Calculated properties

| crystal | symmetry | lab value | method | incompressibility [GPa] |
|---|---|---|---|---|
| Cd14O(BO3)8 | P1 | - | r²SCAN | 96 |
| NaTa4Bi | P4/nmm | - | r²SCAN | 61 |
| PdO2 | Pnnm | - | r2SCAN+rVV10 | 216 |
| CaInGaO4 | P4122 | - | r²SCAN | 160 |
| Sc3InO2 | Pmmn | - | r²SCAN | 80 |
| RbAuSe3 | C2/c | - | r2SCAN+rVV10 | 20 |
| Ca3PbCdS5 | Cm | - | r²SCAN | 63 |
| Hf4WC4N | I4/m | - | r2SCAN+rVV10 | 281 |
| LaTh2Sc | P4/mmm | - | r²SCAN | 46 |
| ZnSnP2 | Cm | ZnSnP2 (chalcopyrite, I-42d): bulk modulus = 69.4 GPa (298 K) | r²SCAN | 72 |
| CuMnS2 | Cm | - | r²SCAN | 81 |
| Ba2AcSF5 | P4/nmm | - | r²SCAN | 71 |
| Lu2Sc6N7 | Fm-3m | - | r²SCAN | 182 |
| Tm6MgS8 | Fm-3m | - | r²SCAN | 96 |
| K2NaSrCaY3Mn4O16 | P1 | - | r²SCAN | 118 |
| KPbBiTeO6 | R-3 | - | r²SCAN | 41 |
| Ni5Cu6Ga | P63 | - | r²SCAN | 185 |
| Cs2AgTaTe4 | Fddd | - | r²SCAN | 13 |
| Ba2HgSe2 | P42/mcm | - | r2SCAN+rVV10 | 30 |
| alpha-LaB3O6 | - | - | r²SCAN | 128 |
| BaTh2N3 | C2/m | - | r²SCAN | 124 |
| Ta2TeO8 | P21/c | - | r²SCAN | 126 |
| Sr2CaB2N4 | R-3m | - | r²SCAN | 81 |
| Ti3MoC4 | P63/mmc | - | r²SCAN | 290 |
| Hf2Al4C5 | R-3m | - | r²SCAN | 198 |
| (COS)(CO2)7 | P1 | - | r2SCAN+rVV10 | 10 |
| MnPd5Cd4 | P2/m | - | r²SCAN | 130 |
| Li5AlH2F6 | P4332 | - | r²SCAN | 50 |
| AlGeTe | P3m1 | - | r2SCAN+rVV10 | 42 |
| La9O9(O3)(O2)4 | Cm | - | r²SCAN | 95 |
| Cd3In3As2PSe3 | P3m1 | - | r²SCAN | 56 |
| Ta5Ni6Sn6 | Cm | - | r²SCAN | 149 |